First-principles data

We ran r2SCAN+rVV10 on a metal-ferroelectric-metal stack of (001)-oriented P4mm PbTiO$_{3}$ and Cu(001) electrodes at zero bias (17 cation planes, TiO$_{2}$-terminated, fcc Cu strained to the film, abrupt single-domain model, at the interface the polarization points toward) (remark: not checked against measurements; the electrode is strained by up to 8.7%) and found that its O(film)–Cu(electrode) contacts per unit interface area is 13.3 per nm², its shortest contact distance between film O and electrode Cu atoms is 2.03 angstrom, its average O(film)–Cu(electrode) contact distance is 2.03 angstrom, its Ti(film)–Cu(electrode) contacts per unit interface area is 33.2 per nm², its shortest contact distance between film Ti and electrode Cu atoms is 2.78 angstrom and its average Ti(film)–Cu(electrode) contact distance is 2.92 angstrom.